Calculated properties

DFT-r2SCAN gives Si in hcp Ru at the symmetric tilt grain boundary with boundary plane (20-21) and rotation axis [1-210] (solute replacing Ru at 1.3 Å from the GB plane, coverage of 1 atom per 0.72 nm²) (remark: this method missed its lab check) a solute binding energy relative to a substitutional site in bulk Ru, negative if bound of -0.38 eV.